Calculated properties

Q: What does PBEsol give for Gd-doped polar orthorhombic Hf0.5Zr0.5O2 (Pca2₁) with Gd on 12.5% of cation sites and charge-compensating vacancies on 3.12% of O sites ((111) film at 0% biaxial strain, one quasi-random Hf14Zr14Gd4O62 cell, single domain, axis 1 the long one and 3 along the polarization as counted from fluorite) (remark: not checked against measurements)?
A: The elastic stiffness constant C44 is 69 GPa, the elastic stiffness constant C55 is 57 GPa and the elastic stiffness constant C66 is 93 GPa.

Q: What does r²SCAN+rVV10 give for yttrium- and gallium-doped Pca2_1 ZrO2 with the two dopants on 3.12% and 3.12% of the cation sites respectively and 1.56% of the O sites vacant for charge compensation (stress-free, one quasi-random Zr30YGaO63 cell, single domain, axis 1 the long one and 3 along the polarization as counted from fluorite) (remark: not checked against measurements)?
A: The elastic stiffness constant C44 is 75 GPa, the elastic stiffness constant C55 is 72 GPa and the elastic stiffness constant C66 is 110 GPa.

Q: What does HSE06 give for polar orthorhombic (Pca21) Hf0.5Zr0.5O2 with Be on 9.38% of the cation sites and compensating vacancies on 4.69% of the O sites (stress-free, one quasi-random Zr15Hf14Be3O61 cell, single domain, axis 1 the long one and 3 along the polarization as counted from fluorite) (remark: not checked against measurements)?
A: The elastic stiffness constant C44 is 74 GPa, the elastic stiffness constant C55 is 73 GPa and the elastic stiffness constant C66 is 90 GPa.

Q: What does r²SCAN+rVV10 give for Pb-doped polar orthorhombic Hf0.5Zr0.5O2 (Pca2₁) with Pb on 9.38% of cation sites and charge-compensating vacancies on 4.69% of O sites (stress-free, one quasi-random Zr15Hf14Pb3O61 cell, single domain, axis 1 the long one and 3 along the polarization as counted from fluorite) (remark: not checked against measurements)?
A: The elastic stiffness constant C44 is 78 GPa, the elastic stiffness constant C55 is 72 GPa and the elastic stiffness constant C66 is 92 GPa.

Task: estimate the LDA result for polar orthorhombic Hf0.5Zr0.5O2 (space group 29) with a cation-site Ti fraction of 6.25% ((111) film at +1% biaxial strain, one quasi-random Hf15Zr15Ti2O64 cell, single domain, axis 1 the long one and 3 along the polarization as counted from fluorite) (remark: not checked against measurements).
Answer: elastic stiffness constant C44 86 GPa, elastic stiffness constant C55 81 GPa and elastic stiffness constant C66 127 GPa

Task: estimate the PBEsol result for polar orthorhombic (Pca21) ZrO2 with La on 6.25% of the cation sites and Nb on 6.25% of the cation sites (stress-free, one quasi-random Zr28La2Nb2O64 cell, single domain, axis 1 the long one and 3 along the polarization as counted from fluorite) (remark: not checked against measurements).
Answer: elastic stiffness constant C44 76 GPa, elastic stiffness constant C55 75 GPa and elastic stiffness constant C66 109 GPa

Task: estimate the r²SCAN result for Be-doped polar orthorhombic HfO2 (Pca2₁) with Be on 6.25% of cation sites and charge-compensating vacancies on 3.12% of O sites (stress-free, one quasi-random Hf30Be2O62 cell, single domain, axis 1 the long one and 3 along the polarization as counted from fluorite) (remark: not checked against measurements).
Answer: elastic stiffness constant C44 81 GPa, elastic stiffness constant C55 68 GPa and elastic stiffness constant C66 103 GPa

Q: What does r²SCAN+rVV10 give for polar orthorhombic (Pca21) Hf0.5Zr0.5O2 with Gd on 12.5% of the cation sites, Ce on 6.25% of the cation sites and compensating vacancies on 3.12% of the O sites (stress-free, one quasi-random Hf13Zr13Gd4Ce2O62 cell, single domain, axis 1 the long one and 3 along the polarization as counted from fluorite) (remark: not checked against measurements; the polar phase is strongly distorted; a more distorted form of the stress-free polar phase is lower)?
A: The elastic stiffness constant C44 is 70 GPa, the elastic stiffness constant C55 is 56 GPa and the elastic stiffness constant C66 is 72 GPa.